At the RPBE on rescaled r2SCAN geometries level, an extra F atom in amorphous W2N (in one cell, at the highest saddle of the easiest endless path, with nearby atoms W 2.06, W 2.08, W 2.26, W 2.51 Å away, without zero-point energy) (remark: not checked against measurements; a cell of the glass isn't fully settled; a most stable site has a host atom moved to another place, and a lower one may have been missed; for H in metallic glasses such barriers are mostly above the measured ones; a learned potential made the glass) shows an E$_a$,diff of 2.54 eV.
At the PBEsol on rescaled r2SCAN geometries level, one chlorine atom introduced into the amorphous WN structure (averaged over cells, excluding ZPE) (remark: not checked against measurements; a most stable site has a host atom moved to another place, and a lower one may have been missed; the glass itself settled at a site, which makes this unsure; leaves out a cell with no converged saddle; for H in metallic glasses such barriers are mostly above the measured ones; a learned potential made the glass) shows an E$_a$,diff of 4.68 eV.
According to PBEsol on rescaled r2SCAN geometries, one fluorine atom introduced into the amorphous Ti$_{35}$Si$_{22}$N$_{43}$ structure (averaged over cells, excluding ZPE) (remark: not checked against measurements; the glass itself settled at a site, which makes this unsure; for H in metallic glasses such barriers are mostly above the measured ones; a learned potential made the glass) has an E$_a$,diff of 2.45 eV.
At the PBEsol on rescaled r2SCAN geometries level, an extra H atom in amorphous W2N (in one cell, at the highest saddle of the easiest endless path, with nearby atoms W 1.77, W 1.83, W 1.86 Å away, without zero-point energy) (remark: not checked against measurements; the glass itself settled at a site, which makes this unsure; for H in metallic glasses such barriers are mostly above the measured ones; a learned potential made the glass) shows an E$_a$,diff of 1.43 eV.